Crystal  Space group  Case  Theory  Remark  Result
hcp Ru(0001) with an ordered adlayer of one O atom per two primitive surface cells  -  p(2×1) pattern, 13 Å² surface cell  r²SCAN  not checked against measurements; the layer's order was imposed  share of surface-reflected electrons that conserve k∥ 0.57; fraction of electron reflection that is interband 0.42
amorphous InGaZnO$_{4}$ generated with a cooling rate of 3 K/ps  -  Ga atom (bonded to 4 O; 3.93 Å from the defect) at an O vacancy holding one H (charge -1; as H on metal; the missing O was bonded to 1 In and 2 Ga; nearest metals Ga at 1.6 Å, In at 1.6 Å, Ga at 2.2 Å, In at 3.1 Å and Ga at 3.6 Å)  r²SCAN  such values missed their lab check; a learned potential made the glass; metals trap two of the electrons, and in HSE06 such forms are almost never as stable as charge +1  NQCC C_Q for Ga-71 25.7 MHz; EFG tensor asymmetry 0.31
clean Cu(111) surface  -  reaction Ru(EtCp)2 → C14H17Ru* + H* (by C-H scission; Ru(EtCp)2 = bis(ethylcyclopentadienyl)ruthenium) at a full inhibitor layer of pyridine (bound by pyridine → C5H4N* + ½ H2; 4.7 per nm²), less one molecule per cell,, lateral cell area: 1.48 nm²  rev-vdW-DF2//r²SCAN+rVV10  not checked against measurements  reaction energy from the separated reactants to the adsorbed products 0.97 eV
clean Si(001)-2×1, strained by −3.0% in its plane  -  reaction BH3(g) → BH2* + H* (dissociative adsorption) at the two atoms of one dimer (bare Si and bare Si), 2.22 nm² cell  rev-vdW-DF2//r²SCAN+rVV10  not checked against measurements  adsorption energy before reaction (negative if bound) -1.89 eV; energy of the product relative to the separated reactants -1.86 eV
amorphous In-Ga-Zn-O (In:Ga:Zn = 2:1:1)  -  O atom (bonded to 1 In, 2 Ga and 1 Zn; 2.05 Å from the defect) at interstitial H (charge -1; as a hydroxyl; nearest metals Ga at 2.4 Å, Zn at 2.6 Å, Ga at 2.6 Å, Ga at 2.6 Å and In at 2.9 Å)  r²SCAN  such values missed their lab check; a learned potential made the glass; the structure isn't a minimum in HSE06; metals trap two of the electrons, and in HSE06 such forms are almost never as stable as charge +1; includes a lasting rearrangement of the glass; the sign means little, as η is near 1  ¹⁷O quadrupolar coupling constant C_Q 2.18 MHz; EFG tensor asymmetry 0.95
an O vacancy holding one H in amorphous In-Ga-Zn oxide (In:Ga:Zn = 1:1:2)  -  -  HSE  a learned potential made the glass; not checked against measurements; leaves out levels buried in the valence band; some of its traps are shallow in r2SCAN, and may ionise in a larger cell  inter-site standard deviation of the occupied defect-state Kohn-Sham eigenvalue, charge -1 0.34 eV
2H-WSe2  P63/mmc  vacancy of W next to interstitial H, 2H polytype, at the measured lattice, charge -1, C2v symmetry, local vibrational mode: the 3rd highest of 3, a bend or wag of H across its bonds to W and W  RPBE  the ground state's spin is unsure; may depend on the cell's size and k-points  harmonic frequency ω 761 cm-1
perovskite SrTiO$_{3}$:Ca (4 Ca_Sr per 8 f.u.)  -  (001)-oriented film, +2% biaxial epitaxial strain, one SQS supercell, Pm symmetry, a$_{pc}$ ≤ b$_{pc}$  r²SCAN+rVV10  not checked against measurements; for one orientation of the dopants  cell parameter a 3.945 angstrom; b 3.945 angstrom; c-axis lattice constant 3.794 angstrom; cell volume per formula unit 59.04 Å³
amorphous Al$_{2}$O$_{3}$ bearing 7.2 OH groups per square nanometer  -  C atom (bonded to 2 N, and to Al of the surface) of intact adsorbed 1,3-dimethylimidazol-2-ylidene, surface concentration Γ = 0.90 nm⁻²  HSE06 ΔSCF on r²SCAN+rVV10 geometries  not checked against measurements; one small patch, and a learned potential made the glass; the surface is metastable, as it has a lower form  core-level C 1s binding-energy shift (relative to C bonded to 2 N in gaseous IMe) 1.30 eV
formation of SiH$_{2}$Cl and CH$_{3}$Cl from SiH$_{2}$Cl$_{2}$ and CH$_{3}$ via gas-phase abstraction  -  -  transition-state theory with Eckart tunneling on r²SCAN-D4//ωB97X-D3(BJ)  -  log₁₀ of the rate coefficient in cm³ molecule⁻¹ s⁻¹ at 100 °C in the high-pressure limit -28.8; log₁₀ of the rate coefficient in cm³ molecule⁻¹ s⁻¹ at 200 °C in the high-pressure limit -25.2; log₁₀ of the rate coefficient in cm³ molecule⁻¹ s⁻¹ at 300 °C in the high-pressure limit -22.8; log₁₀ of the rate coefficient in cm³ molecule⁻¹ s⁻¹ at 400 °C in the high-pressure limit -21.1
gaseous W(CO)5(OH2)  -  name: aquapentacarbonyltungsten  binary-encounter-Bethe (BEB) theory on Hartree-Fock orbitals with an ωB97M-V threshold  not checked against measurements; its ionization threshold is unsure; Hartree-Fock's electronic state may differ from DFT's  peak electron-impact total ionization cross section (TICS) 21.1 Å²; electron energy E$_{max}$ at peak ionization cross section 87 eV
(Mg, Mo)-codoped w-GaN with Mg on 12.5% and Mo on 4.17% of cation sites  -  cell and ions relaxed to zero stress, single Ga$_{40}$Mg$_{6}$Mo$_{2}$N$_{48}$ SQS cell  GGA-PBEsol  not checked against measurements  unit-cell parameter a 3.220 angstrom; c-axis lattice parameter 5.200 angstrom